Simulation summary

r2SCAN meta-GGA predicts that tetragonal NaSr2SiI (space group P4mm) (+1% uniaxial strain along [001]) has a strain energy of 0.165 meV/atom and a uniaxial tensile stress (negative in compression) of 0.243 GPa. r2SCAN meta-GGA predicts that cubic CuCd (space group Pm-3m) (+1.5% biaxial strain in the (001) plane, other dimensions held) has an average nearest-neighbor distance of 2.759 Å, a minimum first-shell distance around Cu of 2.759 Å and a maximum distance from Cu to its first-shell neighbors of 2.759 Å. PET-OMat-S (machine-learned potential) gives MgTe (space group F-43m) a VRH shear modulus G of 8.60 GPa, a VRH-averaged elastic modulus E of 23.55 GPa, a C11 of 36.14 GPa, a C12 of 26.89 GPa, a C44 of 13.01 GPa and a polycrystalline Poisson's ratio ν (Hill average) of 0.369. GGA-PBE predicts that trigonal HfZrTaO6 (space group P3m1) has a density of states N(E) averaged over approximately E_F ± 0.2 eV of 0.686 states/eV per atom. PET-OMAD-S (machine-learned potential) gives monoclinic Ti4MoAl3 (space group Cm) (-3% biaxial strain in the (100) plane) a strain energy of 19.99 meV/atom and a direction-averaged in-plane stress σ_ip (positive for tension) of -6.819 GPa. SevenNet-l3i5+D3(BJ) (machine-learned potential) gives triclinic HfZrSi2N4O2 (space group P1) a VRH shear modulus G of 54.15 GPa and a VRH-averaged elastic modulus E of 137.6 GPa. GGA-PBE gives monoclinic ZnMnS2 (space group Cm) a largest atomic spin magnetic moment of 3.920 μB. GGA-PBEsol gives a free-standing 2D crystal of SnPbTe2 a calculated E_g of 0.77 eV. GGA-PBEsol gives tetragonal PZT 50/50 (space group I4mm) (-2.4% biaxial strain in the (001) plane, other dimensions held) a strain energy of 18.27 meV/atom and a direction-averaged in-plane stress σ_ip (positive for tension) of -9.743 GPa. MACE-MPA-0 (machine-learned potential) gives trigonal Mg6S5Te (space group P3m1) a VRH shear modulus G of 15.35 GPa, a VRH-averaged elastic modulus E of 41.69 GPa, a C11 of 70.12 GPa, a C12 of 39.12 GPa, a C13 of 37.19 GPa and a C33 of 72.62 GPa. r2SCAN+SOC gives a free-standing 2D crystal of WMoO6 (remark: doubtful) an ionization potential of 8.51 eV. r2SCAN meta-GGA predicts that Na3Cr3GeO8 (space group P2/m) has a largest atomic spin magnetic moment of 2.700 μB. AM05 predicts that C15 NaPt2 (space group Fd-3m) has a formation enthalpy of -0.26 eV atom⁻¹. GGA-PBE predicts that trigonal sulfur (space group P3_121) (remark: doubtful: it relaxed to a cell whose proportions differ from the given one's by over 8%) has a bulk elastic modulus of 10 GPa. Experiment gives S (orthorhombic, Fddd) a bulk modulus of 7.7 GPa. r2SCAN meta-GGA predicts that α-Zr (space group P63/mmc) (-3.6% biaxial strain in the (0001) plane, other dimensions held) (remark: without LO-TO splitting) has an ω_max(Γ) of 178 1/cm. GGA-PBE gives cubic Sn2AuIn (space group Fm-3m) a formation enthalpy of 0.05 eV atom⁻¹. r2SCAN+D3(BJ) predicts that Nb2TiRe (space group P2/m) has an average volume per atom of 16.3 A^3/atom. r2SCAN meta-GGA gives monoclinic Sn2Pb3Si3 (space group Pm) (remark: doubtful: it relaxed to a cell whose proportions differ from the given one's by over 8%) a density of states N(E) averaged over approximately E_F ± 0.2 eV of 0.224 states/eV per atom. r2SCAN meta-GGA gives monoclinic GeSi7 (space group Pm) an isotropic aggregate V_S of 4.939 km/s and a θ_D from elastic constants of 594.6 K. SevenNet-l3i5 (machine-learned potential) gives monoclinic Ge2SiN4 (space group P2_1/m) (+2% uniaxial strain along [100], other dimensions held) a strain energy of 4.201 meV/atom and a uniaxial tensile stress (negative in compression) of 5.623 GPa. PBE+D3(BJ) gives trigonal Mo4SSe3Te4 (space group P3m1) (+1.6% biaxial strain in the (0001) plane) an a of 3.416 Å, a lattice parameter c of 26.07 Å, a mass per unit volume of 7.333 g/cm³, an average nearest-neighbor distance of 2.598 Å, a minimum first-shell distance around Se of 2.547 Å and a maximum distance from Se to its first-shell neighbors of 2.557 Å. GGA-PBEsol predicts that Sr2HfSnO6 (space group C2/m) (at 12 GPa) (remark: doubtful) has a m_h* (harmonic average over directions) of 2.094 mₑ. PBE+U predicts that tetragonal Ba5Ni2CrO10 (space group I4/mmm) has a largest atomic spin magnetic moment of 2.560 μB. GGA-PBE gives cubic Fe2RhCo (space group Fm-3m) a magnetization M of 2.14 Bohr magnetons per atom. GGA-PBEsol gives orthorhombic Ga4PAs3 (space group Amm2) (-1.5% biaxial strain in the (001) plane) a m_h* (harmonic average over directions) of 0.116 mₑ, a strain energy of 3.880 meV/atom and a direction-averaged in-plane stress σ_ip (positive for tension) of -1.919 GPa. PET-OMat-S (machine-learned potential) gives IrRu2Ni (space group P-6m2) a bulk elastic modulus of 276 GPa. HSE06@PBE gives wurtzite cadmium sulfide (space group P6_3mc) (+2% uniaxial strain along [11-20]) a calculated direct band gap of 2.080 eV. Experimentally, unstrained CdS (greenockite, P63mc) has a band gap of 2.4 eV. PBE+D3(BJ) predicts that tetragonal LiH2N (space group P-42_1m) has a formation enthalpy of -0.56 eV atom⁻¹. In experiments on LiH2N (tetragonal, I-4), the formation enthalpy is -182 kJ/mol (298 K). HSE06@PBE gives rhombohedral CaZnSeTe (space group R3m) (at 1.5 GPa) a calculated E_g of 1.37 eV. GGA-PBE predicts that K2NaNiAs2 (space group Ibam) has an a of 6.910 Å, a b-axis length of 14.53 Å and a lattice parameter c of 6.426 Å. GGA-PBE predicts that tetragonal Mg4SSeTe2 (space group I4/mmm) (remark: doubtful) has a m_h* (harmonic average over directions) of 0.514 mₑ. PET-OMat-S (machine-learned potential) predicts that rhombohedral Ga6AlSb7 (space group R3m) (+0.8% uniaxial strain along [0001]) has an average volume per atom of 30.2 A^3/atom.